HfO2 (space group Pca21), N on O's site next to Si on Hf's site, charge 0, spin 1/2, on the O site with 3 Hf at a mean 2.10 Å, about C1 symmetry, nucleus: Hf with 6 O at 2.11 to 2.29 Å and 1 N at 2.29 Å, 2.29 Å from the atom with the most spin by HSE06 (remark: this charge is never the stable one; the electron may be partly the host's own; the isotropic part lacks core polarization) → hafnium-177 hyperfine interaction tensor eigenvalue closest to zero -22.4 MHz, ¹⁷⁷Hf principal hyperfine coupling constant (middle by magnitude) -22.6 MHz, hafnium-177 hyperfine interaction tensor eigenvalue farthest from zero -24.4 MHz